CoPd [Pmma, No. 51] (-3% biaxial strain in the (001) plane) was studied in PBEsol, where its longest Co bond length in the first coordination shell equals 2.764 Å and its strain perpendicular to the (001) plane equals 3.082 %. Within r2SCAN, Co₃PdTe₈ [C2/m, No. 12] (+1.6% uniaxial strain along [010]) is found to have a longest Co bond length in the first coordination shell of 2.579 Å and an average transverse strain of -0.600 %. Co₃Fe [Pmmn, No. 59] (at 2.5 GPa) was studied in PBEsol, where its longest Co bond length in the first coordination shell equals 2.474 Å and its ΔV/V equals -1.134 %. Co₃FePt [P2₁/m, No. 11] (at 4 GPa) was studied in r2SCAN, where its longest Co bond length in the first coordination shell equals 2.835 Å and its ΔV/V equals -1.804 %.